Computed values

With rev-vdW-DF2, we obtain for solid Cu4(C3H9O3P)4(O2CCF3)4 (C3H9O3P has SMILES COP(OC)OC) (molecular crystal, space group P-1, 2 formula units per primitive cell, an ordered model of a disordered crystal) a mean Cu-O bond length of 2.073 Å, a mean Cu-P bond length of 2.133 Å, a shortest intermolecular F-C contact of 2.98 Å, a shortest intermolecular F-H contact of 2.42 Å, a shortest intermolecular O-H contact of 2.49 Å and a shortest intermolecular Cu-F contact of 3.46 Å.
Calculations on solid Cu(C8H5F3NO)2 (C8H5F3NO has SMILES [O-]C(=Cc1ccccn1)C(F)(F)F) (molecular solid, space group: P1̄, formula units per primitive cell: 2) with rev-vdW-DF2 yield a mean Cu-O bond length of 1.949 Å, a mean Cu-N bond length of 2.023 Å, a shortest intermolecular F-C contact of 2.94 Å, a shortest intermolecular F-F contact of 2.74 Å, a shortest intermolecular C-H contact of 2.82 Å and a shortest intermolecular Cu-Cu contact of 3.47 Å.
With rev-vdW-DF2, we obtain for solid Cu(C7H10)(C5F7O2) (C7H10 has SMILES C=C(C)C#CCC, C5F7O2 has SMILES O=C(C(F)=C([O-])C(F)(F)F)C(F)(F)F) (molecular crystal, space group P21/c, 4 formula units per primitive cell) a mean Cu-O bond length of 1.953 Å, a mean Cu-C bond length of 1.950 Å, a shortest intermolecular F-H contact of 2.33 Å, a shortest intermolecular F-C contact of 3.13 Å, a shortest intermolecular C-C contact of 3.44 Å and a shortest intermolecular Cu-Cu contact of 3.85 Å.